{"formula": "CdHg3Se3Te", "sg": "R3m", "case": "Bi substituting for Hg, 1 in 12", "xc": "r2SCAN", "remark": "doubtful", "substitution energy [eV]": 0.76}
{"formula": "AuAl", "sg": "P6̄m2", "case": "substitutional Ge on the Al site (Ge_Al), 1 of 12 replaced", "xc": "PET-OMat-S (machine-learned potential)", "substitution energy [eV]": 0.90}